Calculated properties

Formula & System & Theory & d(O-Ge) of the new bond, product [Å] & d(H-Ge) of the new bond, product [Å] \\
\hline
clean Ge(001)-2×1 & reaction H2O(g) → OH* + H* (dissociative adsorption) at the two atoms of one dimer (bare Ge and bare Ge), 2.56 nm² cell & r²SCAN+rVV10 & 1.80 & 1.54 \\
adsorbate-free Si(001)-(2×1) & reaction H2O(g) → OH* + H* (dissociative adsorption) at the two atoms of one dimer (bare Ge and bare Ge), 2.36 nm² slab cell & r²SCAN+rVV10 & 1.79 & 1.53 \\